| Formula | Space group | Method | Remark | Formation energy referenced to the P21/m phases of GeSi2N4 and HfSi2N4 [meV atom⁻¹] |
|---|---|---|---|---|
| GeHfN8Si4 | Pm | MACE-MPA-0 (machine-learned potential) | doubtful: the cell and its end members may not have kept one structure | 24.79 |